Computed values

When the (11$\bar{2}$0) surface plane of CdInAlO$_{4}$ (cadmium indium aluminum oxide) (R3m) (t$_{film}$ = 8.3 Å) is calculated with PBE+D3, the theoretical smallest direct gap is 1.290 eV. We ran PBE0@PBE on zinc selenide (ZnSe) and found that its theoretical smallest direct gap is 3.105 eV. In experiments on ZnSe (F-43m), the band gap is 2.6 eV (300 K). When a sheet of Ga4TeSeS2 (Cm) (2 layers) is calculated with HSE06@PBE, the theoretical smallest direct gap is 1.776 eV. When In2Si2O7 (C2/m) is calculated with PBE0@PBE, the theoretical smallest direct gap is 5.469 eV. When yttrium oxide (Y$_{2}$O$_{3}$) (R$\bar{3}$c) is calculated with HSE06@PBE, the theoretical smallest direct gap is 6.198 eV. Experiment gives Y2O3 (Ia-3) a band gap of 5.5 eV. We ran PBE0@PBE on scheelite-type lead tungstate(001) surface (I4$_{1}$/a) (t$_{film}$ = 14.9 Å) and found that its theoretical smallest direct gap is 5.195 eV. Experimentally, bulk PbWO4 (scheelite, I41/a) has a band gap of 3.9 eV. We ran LDA on BaCuTeF(100) surface (P4/nmm) (t$_{film}$ = 8.6 Å) and found that its theoretical smallest direct gap is 1.460 eV. In experiments on bulk BaCuTeF (P4/nmm), the band gap is 2.3 eV (298 K, bulk sample). When a (100) film of Ga$_{4}$AlP$_{5}$ (gallium aluminum phosphide) (approximately 9 Å thick, {310} in cubic notation, with indium replacing the outermost gallium) is calculated with PBE0@PBE, the theoretical smallest direct gap is 2.706 eV.